Ag5BiTe6 (C2/m), (010) surface, 12.4 Å film by r²SCAN+SOC → work function φ 4.84 eV
Zn4SSe3 (P-4m2), Cu substituting for Zn (next to 4 Se), 1 in 16 by DFT-r2SCAN → cell length a 3.931 Å, length of lattice vector c 11.26 Å, ⟨d⟩ from the doped site to its 4 NNs 2.399 Å, ΔV_atom/V_atom -0.707 %
B4As3P (P63mc) by DFT-HSE06 → theoretical band-gap energy 1.67 eV
BaCu2GeSe4 (No. 152), lead on the copper site, 1 in 6 by DFT-r2SCAN → substitutional energy 0.79 eV